DFT results

WPt₃Cu₂ (P4/mmm); PET-OMAD-S (machine-learned potential); shear modulus (VRH average) 87.20 GPa; aggregate Young's modulus Y (VRH) 231.2 GPa; C11 356.6 GPa; C12 140.8 GPa; C13 184.1 GPa; C33 262.8 GPa
LaTiIr₂Ga (I4̄m2); r²SCAN; volume per atom 19.3 Å³/atom
Sn₅HgSe₆ (C2/m); PBEsol; lowest zone-centre optic mode frequency (negative when imaginary) 33.79 cm-1
Ca₃PdAl₃Ge₂ (P6̄2m); TASK (remark: doubtful); DOS near E_F (about ±0.2 eV) 0.387 states/eV per atom